Computed values

CaTe2 [Pa-3] by GGA-PBE -> volume 37 Å³/atom